Computed values

Within r2SCAN, an In atom (bonded to 5 O at 2.06 to 2.24 Å) in amorphous InGaZnO4 (defect-free, quenched sample 5) (remark: such values missed their lab check, which had only other elements; a learned potential made the glass) is found to have a C_Q(¹¹⁵In) of 319 MHz and an asymmetry parameter of the nuclear quadrupole interaction of 0.29.